{"compound": "AlMn2", "space_group": "#139", "method": "DFT-r2SCAN", "plasma energy [eV]": 4.08, "Fermi velocity vF (rms) [×10⁵ m/s]": 3.30, "ρ0λ product [×10⁻¹⁶ Ω m²]": 11.4, "minimum plasma energy ħω_p [eV]": 2.82, "largest intraband plasma frequency [eV]": 5.84, "ρ0λ along the best axis [×10⁻¹⁶ Ω m²]": 6.38}
{"compound": "Al2Au3Cu2", "space_group": "#12", "method": "DFT-r2SCAN", "plasma energy [eV]": 6.77, "Fermi velocity vF (rms) [×10⁵ m/s]": 10.0, "ρ0λ product [×10⁻¹⁶ Ω m²]": 11.5, "minimum plasma energy ħω_p [eV]": 6.45, "largest intraband plasma frequency [eV]": 6.98, "ρ0λ along the best axis [×10⁻¹⁶ Ω m²]": 10.5}
{"compound": "ReGa4", "space_group": "Im-3m", "method": "DFT-r2SCAN", "plasma energy [eV]": 4.10, "Fermi velocity vF (rms) [×10⁵ m/s]": 5.87, "ρ0λ product [×10⁻¹⁶ Ω m²]": 18.2}
{"compound": "Zn3BaK2F12", "space_group": "#166", "method": "DFT-r2SCAN", "plasma energy [eV]": 0.83, "Fermi velocity vF (rms) [×10⁵ m/s]": 1.39, "ρ0λ product [×10⁻¹⁶ Ω m²]": 105, "minimum plasma energy ħω_p [eV]": 0.09, "largest intraband plasma frequency [eV]": 1.01, "ρ0λ along the best axis [×10⁻¹⁶ Ω m²]": 70.2}
{"compound": "RhCo5Te12", "space_group": "#12", "method": "r2SCAN+rVV10", "plasma energy [eV]": 3.53, "Fermi velocity vF (rms) [×10⁵ m/s]": 5.02, "ρ0λ product [×10⁻¹⁶ Ω m²]": 20.9, "minimum plasma energy ħω_p [eV]": 1.73, "largest intraband plasma frequency [eV]": 4.15, "ρ0λ along the best axis [×10⁻¹⁶ Ω m²]": 15.0}
{"compound": "Sc2As", "space_group": "#189", "method": "DFT-r2SCAN", "plasma energy [eV]": 1.77, "Fermi velocity vF (rms) [×10⁵ m/s]": 2.37, "ρ0λ product [×10⁻¹⁶ Ω m²]": 41.9, "minimum plasma energy ħω_p [eV]": 1.31, "largest intraband plasma frequency [eV]": 2.44, "ρ0λ along the best axis [×10⁻¹⁶ Ω m²]": 22.9}
{"compound": "Mg6Ac2Si3", "space_group": "#189", "method": "DFT-r2SCAN", "plasma energy [eV]": 1.35, "Fermi velocity vF (rms) [×10⁵ m/s]": 3.52, "ρ0λ product [×10⁻¹⁶ Ω m²]": 106, "minimum plasma energy ħω_p [eV]": 1.25, "largest intraband plasma frequency [eV]": 1.52, "ρ0λ along the best axis [×10⁻¹⁶ Ω m²]": 84.4}
{"compound": "Ag2BaP4", "space_group": "#70", "method": "DFT-r2SCAN", "plasma energy [eV]": 1.43, "Fermi velocity vF (rms) [×10⁵ m/s]": 4.66, "ρ0λ product [×10⁻¹⁶ Ω m²]": 115, "minimum plasma energy ħω_p [eV]": 1.31, "largest intraband plasma frequency [eV]": 1.56, "ρ0λ along the best axis [×10⁻¹⁶ Ω m²]": 101}